DFT results

With HSE06, we obtain for an O vacancy close to the o-Hf0.5Zr0.5O2(100)/a-Al2O3 heterointerface (site bonded to 1 Hf and 2 Zr, 4.6 Å on the orthorhombic Hf0.5Zr0.5O2 side of interface 2) (remark: one site in one model; this method missed its lab check) a 91Zr isotropic hyperfine interaction at the main spin-bearing atom, charge state -1 of 36.5 MHz.